First-principles data

brannerite cadmium metavanadate by HSEsol => calculated min. direct gap 3.547 eV
HfNb2CN2 (space group I4mm, tetragonal), on the lattice of HfZr2CN2 by DFT-PBE => c-axis resistivity–mean free path product 120.4 10⁻¹⁶ Ω m²
PtHg3Se3Te (space group P4/mmm, tetragonal) by PET-MAD-S 1.6 (machine-learned potential) => mean atomic volume 23.3 Å3/atom
GaAlNP (space group P3m1, trigonal) by DFT (LDA) => lowest q = 0 optical phonon frequency ν_opt (minus sign if imaginary) 117.7 cm-1
TaNbCN (space group R3m, rhombohedral) by WC (remark: doubtful: it includes the strain energy of another functional's geometry) => heat of formation -0.94 eV per atom
NbSe2F (space group Amm2, orthorhombic) by DFT-r2SCAN (remark: doubtful: it includes the strain energy of another functional's geometry) => heat of formation -1.22 eV per atom
RhCu (space group P-6m2, hexagonal) by DFT-r2SCAN => net spin moment 0.24 μB/atom
MoNbCN (space group Pmm2) by DFT-PBEsol => mass density 8.543 g/cm^3, average nearest-neighbour interatomic distance 2.184 Å, cell length a 2.922 Å, unit-cell edge length b 5.658 Å, lattice parameter c 5.052 Å, ⟨dNN⟩ (Mo site, 6-fold coordination) 2.186 Å